Calculated properties

Calculations on Ni substituting for Al at the Σ5 (310)[001] symmetric tilt grain boundary in CsCl-type IrAl (substituting for Al 1.3 Å from the boundary plane, one solute atom per 0.85 nm²) with r2SCAN (remark: not checked against measurements) yield a segregation energy from a substitutional site in bulk IrAl (negative if bound) of -0.28 eV.